Calculated properties

TiTa<sub>3</sub>NbC<sub>5</sub> [R3m], point defect Pb<sub>Ta</sub> (site 3 of 3), 11.1% Pb
functional: DFT-PBEsol
average DOS within approximately ±0.4 eV of the Fermi level: 0.318 states/eV per atom

D03 trimanganese silicide
functional: revTPSS
remark: doubtful
average DOS within approximately ±0.4 eV of the Fermi level: 0.782 states/eV per atom
spin polarization P close to the Fermi level: -5.02 %